First-principles data

compound	space group	system	functional	result
gamma′-trinickel aluminide	-	-	PET-OMat-S (machine-learned potential)	volume 11.2 Å³/atom
Ca1 Cl6 Pb1 Sn1	No. 149	biaxially strained by +1.2% in the (0001) plane	DFT (PBE)	mean electron effective mass 0.65 m_e